| Compound | Case | Theory | Highest Hirshfeld spin population on one carbonyl ligand | Hirshfeld spin population on the tetrahydrofuran ligand |
|---|---|---|---|---|
| gaseous Fe(CO)3(thf)⁻ | doublet, anion of: tricarbonyl(tetrahydrofuran)iron | ωB97X-D3(BJ) | -0.12 | 0.02 |